Simulation summary

With DFT-r2SCAN, we obtain for PtZnSi (Pnma) a DOS(E_F) of 0.21 per eV per atom.
With DFT-r2SCAN, we obtain for C15 terbium dialuminide a DOS(E_F) of 0.73 per eV per atom.
Calculations on LaMgZnIn2 (I-4m2) with DFT-r2SCAN yield a DOS(E_F) of 0.28 per eV per atom.
Calculations on Cu5AuZn2 (Pbam) with DFT-r2SCAN yield a DOS(E_F) of 0.27 per eV per atom.
With DFT-r2SCAN, we obtain for YCo2Ge4 (Pnma) a DOS(E_F) of 0.29 per eV per atom.
With DFT-r2SCAN, we obtain for NiCuSn2 (P-3m1) a DOS(E_F) of 0.37 per eV per atom.
With DFT-r2SCAN, we obtain for CaZnAl (R-3m) a DOS(E_F) of 0.42 per eV per atom.
With DFT-r2SCAN, we obtain for Ca3ScHf2As6 (C2/m) a DOS(E_F) of 0.20 per eV per atom.
With DFT-r2SCAN, we obtain for HfW2Mn9 (R-3m) a DOS(E_F) of 0.88 per eV per atom.
With DFT-r2SCAN, we obtain for Pd2ZrSb (P63/mmc) a DOS(E_F) of 0.59 per eV per atom.
With DFT-r2SCAN, we obtain for YPd2P2 (P4/nmm) a DOS(E_F) of 0.28 per eV per atom.
With DFT-r2SCAN, we obtain for La3Tl (Pm-3m) a DOS(E_F) of 1.13 per eV per atom.
Calculations on Hf4C2Te (R-3m) with DFT-r2SCAN yield a DOS(E_F) of 0.49 per eV per atom.
With DFT-r2SCAN, we obtain for Ca5Mg2Ga (Pbam) a DOS(E_F) of 0.74 per eV per atom.
With DFT-r2SCAN, we obtain for Nb3Co8Al (P3m1) a DOS(E_F) of 1.09 per eV per atom.
Calculations on CrNi9Ge2 (P4/mmm) with DFT-r2SCAN yield a DOS(E_F) of 0.64 per eV per atom.
Calculations on AgAu2 (Immm) with DFT-r2SCAN yield a DOS(E_F) of 0.25 per eV per atom.
With DFT-r2SCAN, we obtain for Ru2MnAl (P4/mmm) a DOS(E_F) of 0.60 per eV per atom.
Calculations on ThCr2Si2-type TbIr2Si2 with DFT-r2SCAN yield a DOS(E_F) of 0.36 per eV per atom.
With DFT-r2SCAN, we obtain for MgPd2Cu (I4/mmm) a DOS(E_F) of 0.22 per eV per atom.
With DFT-r2SCAN, we obtain for LaNiN3 (Cmmm) a DOS(E_F) of 0.12 per eV per atom.
Calculations on La2ScSn (P4/mmm) with DFT-r2SCAN yield a DOS(E_F) of 1.22 per eV per atom.
Calculations on Ti2Nb3Ge3 (Cmcm) with DFT-r2SCAN yield a DOS(E_F) of 0.73 per eV per atom.
Calculations on TaPd6In (P4/mmm) with DFT-r2SCAN yield a DOS(E_F) of 0.12 per eV per atom.
Calculations on La3ZnGa3 (C2/m) with DFT-r2SCAN yield a DOS(E_F) of 0.57 per eV per atom.
Calculations on Ni7PtSi8 (P-1) with DFT-r2SCAN yield a DOS(E_F) of 0.27 per eV per atom.
Calculations on Ni2Zn5 (P4/mbm) with DFT-r2SCAN yield a DOS(E_F) of 0.37 per eV per atom.
With DFT-r2SCAN, we obtain for La2Zn7Ge (P-4m2) a DOS(E_F) of 0.41 per eV per atom.
Calculations on Sr2CaPt4Zn3 (P-4m2) with DFT-r2SCAN yield a DOS(E_F) of 0.40 per eV per atom.
Calculations on Ba3Ag9In2 (Immm) with DFT-r2SCAN yield a DOS(E_F) of 0.47 per eV per atom.
Calculations on Ca2Ni3IrGe4 (P-4m2) with DFT-r2SCAN yield a DOS(E_F) of 0.38 per eV per atom.
With r2SCAN+rVV10, we obtain for Au2SiTe3 (Imm2) a DOS(E_F) of 0.18 per eV per atom.